compound & space group & system & observed & functional & result \\
\hline
orthoferrite SmFeO₃ & Pnma, #62 & (100)-oriented surface & - & DFT (r2SCAN) & surface energy per unit area 1.26 J/m² \\
Au3 Ho2 & I4/mmm, #139 & - & - & DFT (r2SCAN) & volume per atom 21.3 A^3/atom \\
B2 Cr1 Mn1 & Amm2, #38 & - & - & DFT (r2SCAN) & maximum magnetic moment on an individual atom 2.35 Bohr magnetons; J_s 0.00 T; unsigned degree of spin polarisation at E_F 0.00 %; energy of the lowest non-ferromagnetic order relative to the ferromagnetic state -28 meV per magnetic atom \\
Al1 O2 Tl1 & Fd3̄m, #227 & - & - & AFQMC on cohesion (against r²SCAN) & ΔE_coh (AFQMC − DFT) 0.03 eV atom⁻¹ \\
Co1 Ga1 Mg1 & Cmcm, #63 & - & - & DFT (r2SCAN) & maximum magnetic moment on an individual atom 1.50 Bohr magnetons; J_s 0.36 T; unsigned degree of spin polarisation at E_F 22 %; energy of the lowest non-ferromagnetic order relative to the ferromagnetic state 7 meV per magnetic atom \\
Fe1 Pt5 & Cmmm, #65 & (010)-oriented surface & - & DFT (r2SCAN) & surface energy per unit area 1.87 J/m² \\
Be2 O4 Si1 & R3̄, #148 & (112̄0)-oriented surface & - & r²SCAN+rVV10 & surface energy per unit area 1.97 J/m² \\
Mg2Al4Si5O18 & Cccm & - & Mg2Al4Si5O18 (cordierite): bulk modulus = 117 GPa (ceramic, derived from measured Young's and shear moduli, 97% dense, resonance) & DFT (r2SCAN) & bulk modulus B 133 GPa \\